Simulation summary

[r²SCAN] cubic ReO3 (space group Pm-3m), (100) surface: electron work function = 5.91 eV [experiment: ReO3 (Pm-3m): work function 6.75 eV (film, polycrystalline)]
[r²SCAN] CuNiSc(130) (space group Cmcm), no spin: electron work function = 3.82 eV
[r2SCAN+rVV10] KAg2Te2 (space group P21/m), (10-1) surface: electron work function = 3.89 eV
[r²SCAN] Ru3Tc(20-21) (space group P6_3/mmc): electron work function = 4.88 eV